DFT results

Q: What does PBEsol give for Cs2MnCl5Br in I4mm (remark: doubtful)?
A: The m_e* is 0.98 m₀.

Task: estimate the r²SCAN result for Pb₃SeTe₃Zn in Cm, no. 8.
Answer: m_e* 0.24 m₀

Q: What does PBEsol give for AuO₃V in Cm, no. 8?
A: The m_e* is 1.18 m₀.

Task: estimate the TASK result for Al₇As₂P₂Sb₃ in R3m, no. 160.
Answer: m_e* 0.35 m₀

Q: What does PBEsol+D3(BJ) give for CuInO₄Si in Imma, no. 74 (remark: doubtful: the gap is so narrow that the bands may be inverted)?
A: The m_e* is 0.71 m₀.

Q: What does r²SCAN give for In₂MgSSeTe₂ in P1, no. 1?
A: The m_e* is 0.20 m₀.

Q: What does r²SCAN give for Cl₆PbRbSb in P312, no. 149?
A: The m_e* is 0.81 m₀.

Task: estimate the AK13 result for BiKLi₂S₄ in I-42m, no. 121.
Answer: m_e* 1.32 m₀

Task: estimate the MVS result for CsRbLi4AsP in Pmm2.
Answer: m_e* 0.33 m₀

Task: estimate the PBEsol result for CsIrS₂ in R3m, no. 160.
Answer: m_e* 0.48 m₀

Q: What does r²SCAN+D3(BJ)-ATM give for ordered In₀.₄Ga₀.₆As₀.₈Sb₀.₂ in Cm, no. 8?
A: The m_e* is 0.03 m₀.

Q: What does PBEsol give for BaTiV2O8 in C2/m?
A: The m_e* is 1.04 m₀.